Computed values

formula & case & functional & remark & log10 of the rate constant of the reaction from the adsorbed state in s⁻¹ (250 °C) \\
\hline
amorphous SiO$_{2}$ film surface with an areal OH density of 4.1/nm² & reaction O-H* + RuO4 → O-RuO3(OH)* at a full inhibitor layer of 1,2,4-triazole (bound by triazole + OH* → C2H2N3* + H2O; 3.4 per nm²), less one molecule per cell,, at a gas pressure of 10 Pa, in a 1.45 nm² simulation cell & transition-state theory on rev-vdW-DF2//r²SCAN+rVV10 & not checked against measurements; one patch of a glass that a learned potential made; the slab has a lower form; with estimated vibrations & -0.3 \\
amorphous Si3N4 with 4.3 NH2 and 4.3 NH per nm² & reaction [CH3O3S]* + HfCp(NMe2)3 → NMe2* + [CH3O3S]Hf(C5H5)(NMe2)2 (HfCp(NMe2)3 = (cyclopentadienyl)tris(dimethylamido)hafnium) at a full inhibitor layer of methanesulfonic acid (bound by MeSO3H + NH2* → CH3SO3* + NH3; 3.4 per nm²), 1.16 nm² cell, gas at 10 Pa & transition-state theory on ωB97M-V//r²SCAN+rVV10 & not checked against measurements; from a constrained structure, not a true saddle; its edge-sharing tetrahedra may be unusually reactive; one patch of a glass that a learned potential made; the slab has a lower form; with estimated vibrations & -27.1 \\